DFT results

TeO2 (Fdd2), at 10 GPa / HSE06 (remark: doubtful: two programs disagree under PBEsol) / b: 10.22 Å
orthorhombic PSF<sub>3</sub> (#31), at 0.5 GPa / HSE06+D3 / b: 5.873 Å / ρ: 2.145 g/cc / average distance from each atom to its closest neighbor: 1.601 Å / distance from phosphorus to the closest atom in its first coordination shell: 1.537 Å / longest center-to-vertex distance in the P coordination polyhedron: 1.537 Å